First-principles data

Crystal	Symmetry	System	Functional	Result	experiment
Ga₃Ru₈V₄Si	Pmmm, #47	-3% [010] uniaxial strain, lateral dimensions fixed	DFT-r2SCAN	D(E) averaged from about 0.4 eV below to about 0.4 eV above E_F 0.477 states/eV per atom; total energy per atom referenced to zero strain 17.57 meV/atom; uniaxial normal stress (compression negative) -14.48 GPa	-
rocksalt zinc(II) oxide	-	-1.5% [111] uniaxial strain, lateral dimensions fixed	DFT-HSE06	electron effective mass m* 0.23 m₀	unstrained ZnO (phase not stated): electron mass 0.27 m_e (4 K)